With PBE+D3(BJ), we obtain for InGaS2 (space group R3m) (-1% biaxial strain in the (0001) plane) a CBM effective mass of 0.17 mₑ.